Calculated properties

C$_{22}$H$_{30}$MnN$_{12}$O$_{8}$ (space group No. 2) | r²SCAN+rVV10 | enthalpy of formation -0.32 eV atom⁻¹
Ag$_{2}$AsSe$_{2}$S (space group No. 36) | r²SCAN+rVV10 | spectral position of the reflectivity minimum 700 nm | reflectance at the dip 18 %
C22H18Cl2N2Pd (space group P-1) | r²SCAN+rVV10 | effective hole mass 15° away from the [1$\bar{1}$1] direction 10 mₑ | hole effective mass at 12° from the b axis 27 mₑ | effective hole mass 27° away from the [10$\bar{1}$] direction 39 mₑ
La$_{4}$Pd$_{3}$Si (space group No. 25) | DFT-r2SCAN | real part ε$_{1}$ of the complex permittivity for 633 nm light -2.2 | Im(ε) at 633 nm 16